Calculations on Ce1 Ga2 Zn2 [I4/mmm, #139] with r²SCAN yield a C_abs/V of a small sphere in water (400–700 nm) of 12 μm²/μm³ and a C_abs/V of a small sphere in water (700–1350 nm) of 5.1 μm²/μm³.
Calculations on Na1 Rh1 S1 Se1 [R3m, #160] with r²SCAN yield a density of states effective mass for electrons of 1.2 mₑ, a NC (300 K) of 3.3e+19 per cm³, a ΔE to next CB of 1.34 eV, an effective mass of holes of 1.6 mₑ, a mdh* of 6.4 mₑ and an effective valence band density of states (300 K) of 4.1e+20 per cm³.
With r²SCAN+rVV10, we obtain for CaCl2·4H2O [P-1, #2] a band gap pressure coefficient of 130 meV/GPa, a computed volume deformation potential of the band gap aV of -4.00 eV, a computed change in the smallest direct energy gap per unit volumetric strain of -4.00 eV and a bulk modulus of elasticity of 30.9 GPa.
With r²SCAN, we obtain for Fe5 Pt1 Rh2 [I4/mmm, #139] a mean Bader effective charge QB of Fe of 0.51 e, a mean Bader effective charge QB of Rh of -0.67 e and a mean Bader effective charge QB of Pt of -1.24 e.
With r²SCAN, we obtain for the 99Ru Mössbauer spectrum of BaCuRuO5 [C2/c] a δ(Ru) relative to metallic Ru of 0.24 mm/s, an eQV_zz(Ru) of 0.49 mm/s, a principal EFG component Vzz at the Ru site of 6.34 ×10²¹ V/m² and a (Vxx − Vyy)/Vzz at the Ru site of 0.54.
With r²SCAN shifted to the HSE06 gap, we obtain for Ag1 F8 K3 Rb4 [R-3m, #166] an E_onset (direct absorption, α = 1/μm) of 7.13 eV, a computed blueshift of the absorption onset from the bandgap of 1.80 eV, an E_onset (direct absorption, α = 10/μm) of 7.62 eV, a linear absorption coefficient (direct transitions, 589 nm) of 0.00 per μm and an ideal PCE at 0.5 μm absorber thickness (direct transitions only) of 0.0 %.
With r²SCAN, we obtain for C1 N1 S2 Zr4 [P-3m1, #164] an interband contribution to ε2 at 3 eV of 10 and an interband contribution to ε2 at 5 eV of 7.0.
Calculations on Ca1 Cu1 F5 [C2/c, #15] with HSE yield a computed band gap of 3.6 eV.
Calculations on Ca1 Ni1 Pa1 S4 [P21/m, #11] with r²SCAN yield an average interband ε₂ between 800 and 2500 nm of 8.1.
Calculations on Cs2 F6 Te1 [P63mc, #186] with r²SCAN yield a principal EFG component Vzz at the Te site of -22.2 ×10²¹ V/m² and a (Vxx − Vyy)/Vzz at the Te site of 0.00.
With r²SCAN, we obtain for C4 Cu1 Sc8 [I4/m, #87] a CIELAB lightness of 66, a CIELAB red-green coordinate a* of 3, a b* (CIELAB color) of 2 and a chroma (C*ab) of 3.
With r²SCAN, we obtain for Ce2US5 [Pnma] a cell volume per atom of 23 Å3/atom.
Calculations on C21H16NOP [P-1, #2] with r²SCAN+rVV10 shifted to the HSE06 gap yield a n(0) of 1.87, an ε_inf of 3.50, a n at 589 nm of 1.95, a long-wavelength refractive-index anisotropy of 0.262, a double refraction for 589 nm light of 0.334 and a Vd of 13.
With r²SCAN, we obtain for Co3 Ni2 S8 [P63mc, #186] an incompressibility of 108 GPa.
Calculations on Hf1 Rh1 Si2 [Pnma, #62] with r²SCAN yield an E_form of -0.8 eV/atom.
With r²SCAN, we obtain for As1 Ca1 P1 Ru2 [I4mm, #107] a bare intraband plasma frequency ħω_p of 3.96 eV, an unscreened plasma energy (minimum over polarisation directions) of 3.59 eV, an energy of the lowest-lying plasmon of 20.06 eV, a percentage of solar radiation absorbed by an opaque slab of 52 %, a light transmittance τv of a 10 nm layer of 28 % and a width of the energy range where the principal components of Re ε differ in sign of 0.00 eV.
With r²SCAN, we obtain for Ga2 Ge1 S1 [I-42d, #122] an electron effective mass m* of 0.10 mₑ.
Calculations on Mg2Co3Si [P63/mmc] with r²SCAN + SOC yield a μ_orb of Co (spins ∥ c) of 0.083 Bohr magnetons and a cobalt orbital moment m_orb for S ∥ a of 0.060 Bohr magnetons.
With r²SCAN, we obtain for Sr2AgIn6 [C2/m] an interband contribution to ε2 at 0.5 eV of 77, an interband contribution to ε2 at 0.75 eV of 57, an interband contribution to ε2 at 1 eV of 40, an interband contribution to ε2 at 1.25 eV of 35, an interband contribution to ε2 at 1.5 eV of 31 and an interband contribution to ε2 at 2 eV of 19.
Calculations on C4H24Cl7LuN4 [Pba2] with r²SCAN+rVV10 yield an E_form of -0.7 eV/atom.
With r²SCAN, we obtain for Au1 Pd5 Sr8 [I-4, #82] a N_4d(EF) of Sr in states/(eV·Sr atom) of 0.42, a N_4d(EF) of Pd in states/(eV·Pd atom) of 0.052 and a N_5d(EF) of Au in states/(eV·Au atom) of 0.022.
With r²SCAN, we obtain for Co2 Nb2 Ti3 [C2/m, #12] a product of resistivity and electron mean free path along the least favourable axis of 30.7 ×10⁻¹⁶ Ω m² and a transport spin polarization Pt of -4 %.
With r²SCAN, we obtain for F1 O5 Pb1 Se1 V1 [Pbca, #61] an electronic band gap at the r2SCAN level without SOC of 3.01 eV. Measurements on F1 O5 Pb1 Se1 V1 (orthorhombic) find a band gap of 2.69 eV.
Calculations on MgCrV(PO4)2F2 [P-1] with r²SCAN+U yield a mean Bader effective charge QB of Mg of 1.78 e, a mean Bader effective charge QB of Cr of 1.97 e, a mean Bader effective charge QB of V of 2.11 e, a mean Bader effective charge QB of P of 3.90 e, a mean Bader effective charge QB of O of -1.51 e and a mean Bader effective charge QB of F of -0.78 e.
With r²SCAN, we obtain for Ga5 Sn2 [C2/m, #12] an interband contribution to ε2 at 3 eV of 11 and an interband contribution to ε2 at 5 eV of 3.1.
Calculations on Al9 Co3 La2 [C2/c, #15] with r²SCAN yield a shortest Co–Al bond length of 2.54 Å and a shortest La–Al bond length of 3.01 Å.
Calculations on C24H18Cl2N4O2 [P-1, #2] with HSE yield a computed lowest direct bandgap of 1.97 eV and a computed SOC-corrected band gap of 1.97 eV.
Calculations on Dy2 Sb5 [P21/m, #11] with r²SCAN+rVV10 yield a closest Sb–Sb contact distance of 2.83 Å and a shortest Dy–Sb bond length of 3.09 Å.
Calculations on Sc3Mo2Si3 [P63/mcm] with r²SCAN yield an E_form of -0.7 eV/atom.
With r²SCAN + SOC, we obtain for Cu1 Sc1 Se3 Sr1 [Cmcm, #63] an energy separation of the spin-split valence bands of 0.00 meV, a k-linear spin-splitting coefficient of the valence band of 0.00 eV Å, a conduction-band spin splitting of 0.00 meV and a conduction-band spin-splitting constant α of 0.00 eV Å.
Calculations on As1 Ni1 P2 Si1 [Cm, #8] with r²SCAN yield a N_3d(EF) of Ni in states/(eV·Ni atom) of 0.53, a N_3p(EF) of Si in states/(eV·Si atom) of 0.11, a N_4s(EF) of As in states/(eV·As atom) of 0.074, a N_4p(EF) of As in states/(eV·As atom) of 0.21 and a N_3p(EF) of P in states/(eV·P atom) of 0.16.
Calculations on Co1 Ho1 Si1 [Pnma, #62] with r²SCAN yield a total moment (4f moments not included) of 0.00 μB per formula unit.